Calculated properties

r2SCAN run on Y2Fe2B2CN in P4mm finished: net magnetic moment μ = 0.00 Bohr magnetons per atom
r²SCAN+rVV10 run on hexagonal CsGdTeS in P-6m2, No. 187 finished: net magnetic moment μ = 0.00 Bohr magnetons per atom
r²SCAN+U run on LiNpO2(AsO4) in P-1 finished: net magnetic moment μ = 0.11 Bohr magnetons per atom
r2SCAN run on orthorhombic ZrVW in Imma, No. 74 finished: net magnetic moment μ = 0.00 Bohr magnetons per atom
r2SCAN run on monoclinic Ag2Sc2NpS6 in C2/m, No. 12 finished: net magnetic moment μ = 0.00 Bohr magnetons per atom
r²SCAN+U+rVV10 run on trigonal MnPdCl6 in P-31m, No. 162 finished: net magnetic moment μ = 0.00 Bohr magnetons per atom
r²SCAN+U run on monoclinic Sr3LaCr2Mo2O12 in Pm, No. 6 finished: net magnetic moment μ = 0.15 Bohr magnetons per atom
r2SCAN run on orthorhombic dicobalt nitride in Pnnm, No. 58 finished: net magnetic moment μ = 0.00 Bohr magnetons per atom